{"formula": "gaseous SeCl4", "case": "name: selenium tetrachloride", "xc": "binary-encounter-Bethe (BEB) theory on G0W0 levels//ωB97X-D3(BJ)", "remark": "not checked against measurements", "total electron impact ionisation cross-section at 100 eV [Å²]": 16.9, "total electron impact ionisation cross-section at 200 eV [Å²]": 12.9, "total electron impact ionisation cross-section at 500 eV [Å²]": 7.30, "total electron impact ionisation cross-section at 1000 eV [Å²]": 4.35}
{"formula": "gaseous RhOF", "case": "name: fluorooxorhodium", "xc": "binary-encounter-Bethe (BEB) theory on G0W0 levels//ωB97X-D3(BJ)", "remark": "not checked against measurements", "total electron impact ionisation cross-section at 100 eV [Å²]": 8.47, "total electron impact ionisation cross-section at 200 eV [Å²]": 7.39, "total electron impact ionisation cross-section at 500 eV [Å²]": 4.71, "total electron impact ionisation cross-section at 1000 eV [Å²]": 2.96}
{"formula": "gaseous TiCl3(NSi2H6)", "case": "name: trichloro(disilylamido)titanium", "xc": "binary-encounter-Bethe (BEB) theory on G0W0 levels//ωB97X-D3(BJ)", "remark": "not checked against measurements", "total electron impact ionisation cross-section at 100 eV [Å²]": 22.8, "total electron impact ionisation cross-section at 200 eV [Å²]": 17.6, "total electron impact ionisation cross-section at 500 eV [Å²]": 10.1, "total electron impact ionisation cross-section at 1000 eV [Å²]": 6.07}
{"formula": "gaseous CoOCl", "case": "name: chlorooxocobalt", "xc": "binary-encounter-Bethe (BEB) theory on G0W0 levels//ωB97X-D3(BJ)", "remark": "not checked against measurements", "total electron impact ionisation cross-section at 100 eV [Å²]": 8.03, "total electron impact ionisation cross-section at 200 eV [Å²]": 6.97, "total electron impact ionisation cross-section at 500 eV [Å²]": 4.50, "total electron impact ionisation cross-section at 1000 eV [Å²]": 2.85}
{"formula": "gaseous ScCl2(OMe)", "case": "name: dichloro(methoxo)scandium", "xc": "binary-encounter-Bethe (BEB) theory on G0W0 levels//ωB97X-D3(BJ)", "remark": "not checked against measurements", "total electron impact ionisation cross-section at 100 eV [Å²]": 14.7, "total electron impact ionisation cross-section at 200 eV [Å²]": 11.7, "total electron impact ionisation cross-section at 500 eV [Å²]": 6.86, "total electron impact ionisation cross-section at 1000 eV [Å²]": 4.16}
{"formula": "gaseous AlEtCl2", "case": "name: dichloro(ethyl)aluminium", "xc": "binary-encounter-Bethe (BEB) theory on G0W0 levels//ωB97X-D3(BJ)", "remark": "not checked against measurements", "total electron impact ionisation cross-section at 100 eV [Å²]": 14.8, "total electron impact ionisation cross-section at 200 eV [Å²]": 11.3, "total electron impact ionisation cross-section at 500 eV [Å²]": 6.45, "total electron impact ionisation cross-section at 1000 eV [Å²]": 3.86}
{"formula": "gaseous GaF2(NH2)", "case": "name: amidodifluorogallium", "xc": "binary-encounter-Bethe (BEB) theory on G0W0 levels//ωB97X-D3(BJ)", "remark": "not checked against measurements", "total electron impact ionisation cross-section at 100 eV [Å²]": 7.66, "total electron impact ionisation cross-section at 200 eV [Å²]": 6.94, "total electron impact ionisation cross-section at 500 eV [Å²]": 4.66, "total electron impact ionisation cross-section at 1000 eV [Å²]": 3.02}
{"formula": "gaseous SiFClI2", "case": "name: chlorofluorodiiodosilane", "xc": "binary-encounter-Bethe (BEB) theory on G0W0 levels//ωB97X-D3(BJ)", "remark": "not checked against measurements", "total electron impact ionisation cross-section at 100 eV [Å²]": 16.0, "total electron impact ionisation cross-section at 200 eV [Å²]": 12.2, "total electron impact ionisation cross-section at 500 eV [Å²]": 6.91, "total electron impact ionisation cross-section at 1000 eV [Å²]": 4.13}
{"formula": "gaseous InCl2(OH)", "case": "name: dichloro(hydroxo)indium", "xc": "binary-encounter-Bethe (BEB) theory on G0W0 levels//ωB97X-D3(BJ)", "remark": "not checked against measurements", "total electron impact ionisation cross-section at 100 eV [Å²]": 12.2, "total electron impact ionisation cross-section at 200 eV [Å²]": 9.98, "total electron impact ionisation cross-section at 500 eV [Å²]": 6.07, "total electron impact ionisation cross-section at 1000 eV [Å²]": 3.74}
{"formula": "gaseous YCl2(OMe)", "case": "name: dichloro(methoxo)yttrium", "xc": "binary-encounter-Bethe (BEB) theory on G0W0 levels//ωB97X-D3(BJ)", "remark": "not checked against measurements", "total electron impact ionisation cross-section at 100 eV [Å²]": 15.7, "total electron impact ionisation cross-section at 200 eV [Å²]": 12.3, "total electron impact ionisation cross-section at 500 eV [Å²]": 7.19, "total electron impact ionisation cross-section at 1000 eV [Å²]": 4.34}
{"formula": "gaseous BMe3", "case": "name: trimethylborane", "xc": "binary-encounter-Bethe (BEB) theory on G0W0 levels//ωB97X-D3(BJ)", "remark": "not checked against measurements", "total electron impact ionisation cross-section at 100 eV [Å²]": 11.4, "total electron impact ionisation cross-section at 200 eV [Å²]": 8.84, "total electron impact ionisation cross-section at 500 eV [Å²]": 5.10, "total electron impact ionisation cross-section at 1000 eV [Å²]": 3.07}
{"formula": "gaseous GeCl3(hfac)", "case": "name: trichloro(hexafluoroacetylacetonato)germane", "xc": "binary-encounter-Bethe (BEB) theory on G0W0 levels//ωB97X-D3(BJ)", "remark": "not checked against measurements", "total electron impact ionisation cross-section at 100 eV [Å²]": 29.3, "total electron impact ionisation cross-section at 200 eV [Å²]": 25.0, "total electron impact ionisation cross-section at 500 eV [Å²]": 15.6, "total electron impact ionisation cross-section at 1000 eV [Å²]": 9.72}
{"formula": "gaseous Si(GeH3)F3", "case": "name: trifluoro(germyl)silane", "xc": "binary-encounter-Bethe (BEB) theory on G0W0 levels//ωB97X-D3(BJ)", "remark": "not checked against measurements", "total electron impact ionisation cross-section at 100 eV [Å²]": 9.80, "total electron impact ionisation cross-section at 200 eV [Å²]": 8.26, "total electron impact ionisation cross-section at 500 eV [Å²]": 5.13, "total electron impact ionisation cross-section at 1000 eV [Å²]": 3.19}
{"formula": "gaseous SeO2Br2", "case": "name: dibromodioxoselenium", "xc": "binary-encounter-Bethe (BEB) theory on G0W0 levels//ωB97X-D3(BJ)", "remark": "not checked against measurements", "total electron impact ionisation cross-section at 100 eV [Å²]": 13.5, "total electron impact ionisation cross-section at 200 eV [Å²]": 10.8, "total electron impact ionisation cross-section at 500 eV [Å²]": 6.34, "total electron impact ionisation cross-section at 1000 eV [Å²]": 3.84}
{"formula": "gaseous ScCl3(SMe2)", "case": "name: trichloro(dimethyl sulfide)scandium", "xc": "binary-encounter-Bethe (BEB) theory on G0W0 levels//ωB97X-D3(BJ)", "remark": "not checked against measurements", "total electron impact ionisation cross-section at 100 eV [Å²]": 22.6, "total electron impact ionisation cross-section at 200 eV [Å²]": 17.5, "total electron impact ionisation cross-section at 500 eV [Å²]": 10.0, "total electron impact ionisation cross-section at 1000 eV [Å²]": 6.02}
{"formula": "gaseous AsN", "case": "name: arsenic mononitride", "xc": "binary-encounter-Bethe (BEB) theory on G0W0 levels//ωB97X-D3(BJ)", "remark": "not checked against measurements", "total electron impact ionisation cross-section at 100 eV [Å²]": 5.24, "total electron impact ionisation cross-section at 200 eV [Å²]": 4.04, "total electron impact ionisation cross-section at 500 eV [Å²]": 2.32, "total electron impact ionisation cross-section at 1000 eV [Å²]": 1.39}
{"formula": "gaseous Si(O)Me2", "case": "name: dimethyloxosilicon", "xc": "binary-encounter-Bethe (BEB) theory on G0W0 levels//ωB97X-D3(BJ)", "remark": "not checked against measurements", "total electron impact ionisation cross-section at 100 eV [Å²]": 10.7, "total electron impact ionisation cross-section at 200 eV [Å²]": 8.53, "total electron impact ionisation cross-section at 500 eV [Å²]": 5.00, "total electron impact ionisation cross-section at 1000 eV [Å²]": 3.03}
{"formula": "gaseous LuBr3", "case": "name: lutetium tribromide", "xc": "binary-encounter-Bethe (BEB) theory on G0W0 levels//ωB97X-D3(BJ)", "remark": "not checked against measurements", "total electron impact ionisation cross-section at 100 eV [Å²]": 15.8, "total electron impact ionisation cross-section at 200 eV [Å²]": 12.3, "total electron impact ionisation cross-section at 500 eV [Å²]": 7.41, "total electron impact ionisation cross-section at 1000 eV [Å²]": 4.70}
{"formula": "gaseous SiF(OSiH3)", "case": "name: fluoro(siloxo)silicon", "xc": "binary-encounter-Bethe (BEB) theory on G0W0 levels//ωB97X-D3(BJ)", "remark": "not checked against measurements", "total electron impact ionisation cross-section at 100 eV [Å²]": 9.32, "total electron impact ionisation cross-section at 200 eV [Å²]": 7.57, "total electron impact ionisation cross-section at 500 eV [Å²]": 4.54, "total electron impact ionisation cross-section at 1000 eV [Å²]": 2.77}
{"formula": "gaseous SnCl3(OEt)", "case": "name: trichloro(ethoxo)tin", "xc": "binary-encounter-Bethe (BEB) theory on G0W0 levels//ωB97X-D3(BJ)", "remark": "not checked against measurements", "total electron impact ionisation cross-section at 100 eV [Å²]": 19.8, "total electron impact ionisation cross-section at 200 eV [Å²]": 15.5, "total electron impact ionisation cross-section at 500 eV [Å²]": 8.97, "total electron impact ionisation cross-section at 1000 eV [Å²]": 5.40}
{"formula": "gaseous AuCl(PF3)", "case": "name: chloro(trifluorophosphine)gold", "xc": "binary-encounter-Bethe (BEB) theory on G0W0 levels//ωB97X-D3(BJ)", "remark": "not checked against measurements", "total electron impact ionisation cross-section at 100 eV [Å²]": 15.0, "total electron impact ionisation cross-section at 200 eV [Å²]": 12.7, "total electron impact ionisation cross-section at 500 eV [Å²]": 7.87, "total electron impact ionisation cross-section at 1000 eV [Å²]": 4.89}
{"formula": "gaseous Si(O)H2", "case": "name: dihydridooxosilicon", "xc": "binary-encounter-Bethe (BEB) theory on G0W0 levels//ωB97X-D3(BJ)", "remark": "not checked against measurements", "total electron impact ionisation cross-section at 100 eV [Å²]": 5.46, "total electron impact ionisation cross-section at 200 eV [Å²]": 4.35, "total electron impact ionisation cross-section at 500 eV [Å²]": 2.56, "total electron impact ionisation cross-section at 1000 eV [Å²]": 1.55}